O dangling bond backed by one Hf near the amorphous HfO₂/monolayer WS₂ interface, 2.0 Å into the amorphous HfO2 from interface 1
functional: r²SCAN+rVV10
remark: one site in one model; a metastable level in HSE06; the same calculation in HSE06 missed its lab check
(0/-1) charge transition level above the VBM of monolayer WS₂: 0.21 eV